Calculated properties

compound  symmetry  method  density of states within about 0.4 eV of the Fermi energy [states/eV per atom]
Ga6Cu4Y  P-6m2, #187  r2SCAN+SOC  0.292